We ran r²SCAN ΔSCF on r²SCAN+rVV10 geometries on a C atom (in C8H13Pt; bonded to 3 H and C) of the adsorbed product of the step Pt(MeCp)Me3 → Pt(MeCp)Me2* + Me* on pristine iridium (111) substrate (surface concentration Γ = 0.98 nm⁻²) (remark: its lab check passed, but had no case like this; the product may have lower forms) and found that its core-level C 1s binding energy (from the Fermi level, calibrated to one measured line) is 284.39 eV.
We ran PBEsol at r²SCAN's lattice on a defect pair of Si-site Ti and H in an interstitial position (Ti_Si–Hᵢ) in β-Si₃N₄ (space group P6₃/m, hexagonal) (charge +1, C1 symmetry, local vibrational mode: the 3rd highest of 4, a bend or wag of H across its bond to N) and found that its harmonic wavenumber is 1189 cm-1.